[HISS] N_O defect in a-In-Ga-O (In/Ga = 1/1), on a fourfold-coordinated O site with Ga (1.82, 2.01 Å) and In (2.16, 2.20 Å) neighbors in the defect-free host (remark: a learned potential made the glass; not checked against measurements, and a related check on crystals missed; a single hole may be bound too weakly; one site in one model; includes a lasting rearrangement of the glass): (0/-1) level's depth below the conduction band minimum = 0.84 eV, (0/-1) level relative to the valence band maximum = 2.73 eV
[HSE06] V_N–C_B pair in isolated 1L h-BN (remark: the conduction band edge is a weakly bound state; such values missed their lab check): (+2/+1) level's depth below the conduction band minimum = 6.40 eV, (+1/0) level's depth below the conduction band minimum = 4.01 eV, (0/-1) level's depth below the conduction band minimum = 0.41 eV